We ran DFT (r2SCAN) on Ti2Nb2Sn [R-3m] and found that its enthalpy of formation is -0.17 eV per atom. When NaYb₄LuO₆ [C2/m] is calculated with DFT (r2SCAN), the enthalpy of formation is -3.11 eV per atom. When VMo2S4 [P-1] is calculated with DFT (r2SCAN), the enthalpy of formation is -0.99 eV per atom. We ran r²SCAN+rVV10 on SrPdF₆ [R3̄] and found that its enthalpy of formation is -2.56 eV per atom. We ran DFT (r2SCAN) on MgNi₆Si₆ [P6/mmm] and found that its enthalpy of formation is -0.40 eV per atom. We ran r²SCAN+U on TiTcO₄ [P2₁/c] and found that its enthalpy of formation is -2.53 eV per atom. We ran r²SCAN+rVV10 on alpha-quartz germanium oxide [P3₁21] and found that its enthalpy of formation is -1.78 eV per atom. Experiment gives it a formation enthalpy of -557.82 kJ/mol (hexagonal, 298 K). We ran DFT (r2SCAN) on La₃GeN [P4/mmm] and found that its enthalpy of formation is -0.97 eV per atom. We ran DFT (r2SCAN) on elemental tin [Pm3̄m] and found that its enthalpy of formation is 0.14 eV per atom. Experiment gives Sn (grey, Fd-3m) a formation enthalpy of -2.09 kJ/mol (298 K, relative to white Sn). We ran DFT (PBE) on KCdAs [P4/nmm] and found that its enthalpy of formation is -0.43 eV per atom. We ran DFT (r2SCAN) on HfNiBe [P6̄2m] and found that its enthalpy of formation is -0.40 eV per atom. We ran DFT (r2SCAN) on KTl [Cmce] and found that its enthalpy of formation is -0.18 eV per atom. As measured, it has a formation enthalpy of -13.5 kcal/mol (298 K). When Sr₈Cu₃In₄N₅ [Immm] is calculated with DFT (PBE), the enthalpy of formation is -0.49 eV per atom. When NiRhF₆ [R3̄] is calculated with DFT (r2SCAN), the enthalpy of formation is -1.94 eV per atom. When Y2MnRh3 [R-3m] is calculated with DFT (PBE), the enthalpy of formation is -0.65 eV per atom. We ran DFT (r2SCAN) on MgMnCu₄H [F4̄3m] and found that its enthalpy of formation is 0.03 eV per atom. When hexagonal trirubidium antimonide is calculated with HSEsol, the enthalpy of formation is -0.42 eV per atom. When quadruple perovskite BiMn₇O₁₂ [Cm] is calculated with r²SCAN+U, the enthalpy of formation is -1.92 eV per atom. When ZnWTeO₆ [P2₁2₁2] is calculated with DFT (r2SCAN), the enthalpy of formation is -1.73 eV per atom. We ran hybrid DFT (HSE06) on Y₃N₂Br₃ [C2/m] and found that its enthalpy of formation is -1.93 eV per atom. We ran r²SCAN+rVV10 on AgHg₂AlS₄ [I4̄] and found that its enthalpy of formation is -0.54 eV per atom. When LuHSe [P63/mmc] is calculated with HSEsol, the enthalpy of formation is -1.55 eV per atom. We ran r²SCAN+rVV10 on sodium tetrathiophosphate [I4̄2m] and found that its enthalpy of formation is -1.02 eV per atom. When β-ZnP2 [P21/c] is calculated with r²SCAN+rVV10, the enthalpy of formation is -0.31 eV per atom. In experiments on ZnP2 (tetragonal, P41212), the formation enthalpy is -101.7 kJ/mol, or -0.3513 eV/atom (298 K). When SnS₄ [P1̄] is calculated with r²SCAN+rVV10, the enthalpy of formation is -0.28 eV per atom. We ran DFT (r2SCAN) on CsTa(PO₄)₂ [C2/m] and found that its enthalpy of formation is -2.69 eV per atom. When K₂Be₂Ir₂O₉ [P3̄m1] is calculated with DFT (r2SCAN), the enthalpy of formation is -1.47 eV per atom. When ThTi₂N₄ [C2/c] is calculated with DFT (r2SCAN), the enthalpy of formation is -1.72 eV per atom. When PdSe4 [P-1] is calculated with r²SCAN+rVV10, the enthalpy of formation is -0.09 eV per atom. When PbThF₆ [P2₁/m] is calculated with r²SCAN+rVV10, the enthalpy of formation is -3.80 eV per atom. When Mg₂PtSi [P6₃/mmc] is calculated with DFT (PBE), the enthalpy of formation is -0.44 eV per atom. We ran DFT (r2SCAN) on BaSn₅ [P6/mmm] and found that its enthalpy of formation is -0.28 eV per atom.